Formula & Space group & Case & Method & Displacement of P from the lattice site [Å] \\
\hline
ZnInGaO4 & R3m & P on O's site, ordered model, (3 Ga + 1 Zn)-coordinated O site, charge +1, P relaxed off the site & r2SCAN & 0.71 \\